formula & symmetry & measured & functional & result \\
\hline
zinc-blende AgCl & - & AgCl (Fm-3m): cohesive energy 127 kcal/mol (six-coordinate structure); AgCl (cerargyrite, Fm-3m): density 5.5 g/cm³ (specific gravity, rounded) & r²SCAN+rVV10 & theoretical density 4.55 g/cm3; energy above the lowest-energy combination of other phases 93 meV atom⁻¹; cohesive energy (E$_{coh}$) 2.82 eV/atom \\
GeO$_2$ & I-42d & GeO2 (amorphous): density 3.65 g/cm³ (293 K); GeO2 (phase not stated): cohesive energy 5.01 eV per atom (heats of formation) & r2SCAN & theoretical density 3.62 g/cm3; energy above the lowest-energy combination of other phases 73 meV atom⁻¹; cohesive energy (E$_{coh}$) 4.93 eV/atom \\
ZnI2 & P-4m2 & ZnI2 (I41/acd): cohesive energy 132 kcal/mol; ZnI2 (hexagonal): density 4.74 g/cm³ & r²SCAN+rVV10 & theoretical density 4.92 g/cm3; energy above the lowest-energy combination of other phases 5 meV atom⁻¹; cohesive energy (E$_{coh}$) 2.20 eV/atom \\
AgInSe$_4$Zn$_2$ & I-4 & - & r2SCAN & theoretical density 5.52 g/cm3; energy above the lowest-energy combination of other phases 12 meV atom⁻¹; cohesive energy (E$_{coh}$) 2.97 eV/atom \\
Au$_2$P$_2$Th & I4$_1$/amd & - & r2SCAN & theoretical density 10.39 g/cm3; energy above the lowest-energy combination of other phases 76 meV atom⁻¹; cohesive energy (E$_{coh}$) 4.64 eV/atom; density of states at the Fermi level 0.01 per eV per atom \\
B$_2$Ba$_2$MgO$_6$ & R-3m & - & r2SCAN & theoretical density 5.05 g/cm3; energy above the lowest-energy combination of other phases -32 meV atom⁻¹; cohesive energy (E$_{coh}$) 6.22 eV/atom \\
Cl$_2$LiNa & I4$_1$/amd & - & r²SCAN+rVV10 & theoretical density 2.19 g/cm3; energy above the lowest-energy combination of other phases 21 meV atom⁻¹; cohesive energy (E$_{coh}$) 3.46 eV/atom \\
LiPRu & P4/nmm & - & r2SCAN & theoretical density 5.05 g/cm3; energy above the lowest-energy combination of other phases -67 meV atom⁻¹; cohesive energy (E$_{coh}$) 4.53 eV/atom; density of states at the Fermi level 0.28 per eV per atom \\
CaFO$_3$P & P6$_3$mc & - & r2SCAN & theoretical density 2.67 g/cm3; cohesive energy (E$_{coh}$) 5.53 eV/atom \\
ZrSiTe & I4/mmm & ZrSiTe (tetragonal, P4/nmm): density 6.309 g/cm³ (X-ray density from lattice parameters) & r²SCAN+rVV10 & theoretical density 5.96 g/cm3; cohesive energy (E$_{coh}$) 5.28 eV/atom; density of states at the Fermi level 0.112 per eV per atom \\
Al$_2$CaGe$_2$Zn$_4$ & P4/mmm & - & r2SCAN & theoretical density 5.31 g/cm3; cohesive energy (E$_{coh}$) 2.69 eV/atom; density of states at the Fermi level 0.273 per eV per atom \\
Au$_3$CaP$_2$ & P6$_3$/mmc & - & r²SCAN+rVV10 & theoretical density 8.94 g/cm3; energy above the lowest-energy combination of other phases 61 meV atom⁻¹; cohesive energy (E$_{coh}$) 3.94 eV/atom; density of states at the Fermi level 0.18 per eV per atom \\